AlIn₃N₄ (space group P4̄3m, cubic)
functional: GGA-PBEsol
polycrystalline shear wave velocity: 3.200 km s⁻¹
elastic Debye temperature θD: 441.9 K

Pd₂SiGe (space group P2₁, monoclinic)
functional: PET-OMAD-S (machine-learned potential)
remark: doubtful: it relaxed to a cell whose proportions differ from the given one's by over 8%
polycrystalline shear wave velocity: 1.853 km s⁻¹
elastic Debye temperature θD: 254.7 K

Pb₂SeSO₆ (space group Pm, monoclinic)
functional: GGA-PBEsol
polycrystalline shear wave velocity: 1.709 km s⁻¹
elastic Debye temperature θD: 231.5 K
formation energy referenced to the P21/m phases of PbSO₃ and PbSeO₃: -0.102 meV atom⁻¹

Al₂InGaO₆ (space group R3, rhombohedral)
functional: SevenNet-0 (machine-learned potential)
polycrystalline shear wave velocity: 4.021 km s⁻¹
elastic Debye temperature θD: 620.8 K

ZrTa₃C₄ (space group Pm3̄m, cubic)
functional: GGA-PBEsol
polycrystalline shear wave velocity: 4.250 km s⁻¹
elastic Debye temperature θD: 622.7 K

Mg4SnSiGe2O12 (space group P1)
functional: SevenNet-l3i5 (machine-learned potential)
polycrystalline shear wave velocity: 3.392 km s⁻¹
elastic Debye temperature θD: 501.0 K

AlInPO₅ (space group P1, triclinic)
functional: SevenNet-l3i5+D3(BJ) (machine-learned potential)
polycrystalline shear wave velocity: 3.030 km s⁻¹
elastic Debye temperature θD: 439.1 K

TaNb₇C₂N₂ (space group Pm, monoclinic)
functional: PET-OMat-S (machine-learned potential)
polycrystalline shear wave velocity: 3.199 km s⁻¹
elastic Debye temperature θD: 441.5 K

Au3Y3Se5S (space group R3)
functional: PET-OMat-S (machine-learned potential)
polycrystalline shear wave velocity: 1.311 km s⁻¹
elastic Debye temperature θD: 145.6 K

Bi₄Se₃SI₄ (space group Pm, monoclinic)
functional: LDA
polycrystalline shear wave velocity: 1.222 km s⁻¹
elastic Debye temperature θD: 130.0 K

CsScMoWO₈ (space group P3m1, trigonal)
functional: GGA-PBE
polycrystalline shear wave velocity: 1.980 km s⁻¹
elastic Debye temperature θD: 236.4 K

Al₈PAs₇ (space group Cm, monoclinic)
functional: MACE-MPA-0 (machine-learned potential)
polycrystalline shear wave velocity: 3.227 km s⁻¹
elastic Debye temperature θD: 378.0 K

Hf5TiMo2N4 (space group C2)
functional: PET-OMAD-S (machine-learned potential)
polycrystalline shear wave velocity: 2.812 km s⁻¹
elastic Debye temperature θD: 388.1 K

ScInAl₂O₆ (space group Cm, monoclinic)
functional: MACE-MPA-0+D3(BJ) (machine-learned potential)
polycrystalline shear wave velocity: 4.066 km s⁻¹
elastic Debye temperature θD: 596.4 K

Cs₂AgInClF₅ (space group I4mm, tetragonal)
functional: PET-MAD-S 1.6 (machine-learned potential)
polycrystalline shear wave velocity: 1.669 km s⁻¹
elastic Debye temperature θD: 202.5 K

Mg₂SiGeO₆ (space group Cm, monoclinic)
functional: SevenNet-0 (machine-learned potential)
polycrystalline shear wave velocity: 4.157 km s⁻¹
elastic Debye temperature θD: 620.1 K

Be6P2BiAs (space group Fmm2)
functional: r²SCAN
polycrystalline shear wave velocity: 3.694 km s⁻¹
elastic Debye temperature θD: 491.5 K

In4GaAs5 (space group Imm2)
functional: PET-OMat-S (machine-learned potential)
polycrystalline shear wave velocity: 2.258 km s⁻¹
elastic Debye temperature θD: 245.2 K

Mg6Al2ScGaO12 (space group Pm)
functional: MACE-MPA-0 (machine-learned potential)
polycrystalline shear wave velocity: 3.299 km s⁻¹
elastic Debye temperature θD: 490.4 K

Lu₂TaNbO₈ (space group P2, monoclinic)
functional: GGA-PBE
polycrystalline shear wave velocity: 2.284 km s⁻¹
elastic Debye temperature θD: 326.3 K

Al₂GaNb₃N₈ (space group Pm, monoclinic)
functional: SevenNet-l3i5 (machine-learned potential)
polycrystalline shear wave velocity: 2.757 km s⁻¹
elastic Debye temperature θD: 379.8 K

IrPd3 (space group Pm-3m)
functional: PET-OMat-S (machine-learned potential)
polycrystalline shear wave velocity: 2.261 km s⁻¹
elastic Debye temperature θD: 306.3 K

Co2NiSn2S2 (space group C2/m)
functional: PET-OMat-S (machine-learned potential)
polycrystalline shear wave velocity: 2.554 km s⁻¹
elastic Debye temperature θD: 336.3 K

Ti₅Co (space group R3̄m, rhombohedral)
functional: MEAM (force field)
remark: doubtful: it relaxed to a cell whose proportions differ from the given one's by over 8%
polycrystalline shear wave velocity: 3.394 km s⁻¹
elastic Debye temperature θD: 446.2 K

Cd₄STeSe₂ (space group Pm, monoclinic)
functional: Stillinger-Weber (force field)
polycrystalline shear wave velocity: 2.280 km s⁻¹
elastic Debye temperature θD: 247.4 K

SnSiGe₂ (space group Cm, monoclinic)
functional: GGA-PBEsol
polycrystalline shear wave velocity: 2.882 km s⁻¹
elastic Debye temperature θD: 327.5 K

MgCdGe₂As₄ (space group I4̄, tetragonal)
functional: PET-OMat-S (machine-learned potential)
polycrystalline shear wave velocity: 2.355 km s⁻¹
elastic Debye temperature θD: 263.9 K

Ni6Al2In7 (space group R3)
functional: PET-OMat-S (machine-learned potential)
polycrystalline shear wave velocity: 2.518 km s⁻¹
elastic Debye temperature θD: 323.6 K

Y2InCu (space group P4/mmm)
functional: GGA-PBEsol
polycrystalline shear wave velocity: 2.264 km s⁻¹
elastic Debye temperature θD: 263.7 K

Ti₂GeO₆ (space group C2, monoclinic)
functional: rigid-ion Morse (force field)
remark: doubtful
polycrystalline shear wave velocity: 2.655 km s⁻¹
elastic Debye temperature θD: 339.0 K

CsK3Pd2Cl8 (space group Fmmm)
functional: PET-OMAD-S (machine-learned potential)
polycrystalline shear wave velocity: 1.597 km s⁻¹
elastic Debye temperature θD: 169.0 K

Sn₃PbF₈ (space group Pm3̄m, cubic)
functional: GGA-PBEsol
polycrystalline shear wave velocity: 1.942 km s⁻¹
elastic Debye temperature θD: 256.4 K